Calculated properties

Within r2SCAN, Ru at the coincidence interface of Cu(111) with C-terminated 3C-SiC(-1-1-1) (substituting on the most open Cu site, one solute atom per 0.72 nm², matched at 13:9 surface cells, rotated by 13.9°, SiC strained by -1.4% and -1.4%) (remark: not checked against measurements; an idealized interface, with no sites tried inside the SiC) is found to have a segregation energy from a substitutional site in bulk Cu (negative if bound) of 0.04 eV. Within PBEsol, Bi at the Σ3 (112)[1-10] symmetric tilt grain boundary in fcc Cu (one solute atom per 0.63 nm²) (remark: the same calculation in r2SCAN missed its lab check) is found to have a segregation energy from a substitutional site in bulk Cu (negative if bound) (most stable site) of -0.66 eV. Within r2SCAN, interfacial Ru in the Cu(111)/N-TiN(111) coincidence interface (N-terminated TiN) (most open Cu site, solute density 1/0.66 nm⁻², coincidence cell 4:3, twist 30°, ε(TiN) = -2.4%, -2.4%) (remark: not checked against measurements; an idealized interface, with no sites tried inside the TiN; the two sides sheared, so it depends on the coverage) is found to have a segregation energy from a substitutional site in bulk Cu (negative if bound) of 0.02 eV. Within r2SCAN, ruthenium at the coincidence-lattice interface of copper (111) with the oxygen-terminated (0001) face of α-quartz SiO₂ (solute coverage 1 atom per 0.66 nm², 4:1 coincidence cell, 0° rotation, SiO₂ strained 2.8% and 2.8%) (remark: not checked against measurements; an idealized interface, with no sites tried inside the SiO2) is found to have a segregation energy from a substitutional site in bulk Cu (negative if bound) (most stable site) of -0.10 eV. Ni at the coincidence interface of Cu(111) with β-Si3N4(0001) (substituting on the most open Cu site, one solute atom per 0.50 nm², matched at 9:1 surface cells, rotated by 0°, Si3N4 strained by -0.3% and -0.3%) was studied in r2SCAN (remark: not checked against measurements; an idealized interface, with no sites tried inside the Si3N4), where its segregation energy from a substitutional site in bulk Cu (negative if bound) equals 0.19 eV. Within PBEsol, Si at the Cu/TaN coincidence phase boundary, (111) plane of Cu against the N-terminated (0001) plane of WC-type TaN (solute coverage 1 atom per 0.66 nm², 4:3 coincidence cell, 30° rotation, TaN strained -0.6% and -0.6%) (remark: not checked against measurements; an idealized interface, with no sites tried inside the TaN) is found to have a segregation energy from a substitutional site in bulk Cu (negative if bound) (most stable site) of -0.52 eV. Ni segregated to the coincidence interface between Cu(111) and Ru(0001) (substituting on the most open Cu site, one solute atom per 0.72 nm², matched at 13:12 surface cells, rotated by 16.1°, Ru strained by -2.7% and -2.7%) was studied in r2SCAN (remark: not checked against measurements; an idealized interface, with no sites tried inside the Ru), where its segregation energy from a substitutional site in bulk Cu (negative if bound) equals -0.03 eV. Within r2SCAN, Al dopant at the coincident-lattice interphase boundary between Cu(111) and body-centred cubic Ta(110) (substituting on the most compressed Cu site, one solute atom per 0.78 nm², matched at 14:10 surface cells, rotated by 10.2°, Ta strained by 3.1% and -2.7%) (remark: not checked against measurements; an idealized interface, with no sites tried inside the Ta) is found to have a segregation energy from a substitutional site in bulk Cu (negative if bound) of 0.06 eV.